Computed values

- SrCoF$_6$ (space group #166), +0.75% uniaxial deformation along [1$\bar{1}$00]: HSE06 (remark: doubtful: a missing or small moment may come from starting with too little spin, or none) net spin moment 0.12 μB per atom
- FeCo$_3$Pd$_2$ (space group #10): PET-OMat-S (machine-learned potential) minimum optical phonon frequency ω$_{min}$ at the Γ point (imaginary modes negative) 75.66 cm⁻¹
- ScLu$_2$AlO$_6$ (space group #12): HSE06 average distance from the Lu site to its 5 nearest neighbors 2.252 angstrom
- Si$_3$P$_4$ (space group #159): r2SCAN heat of formation -0.04 eV/atom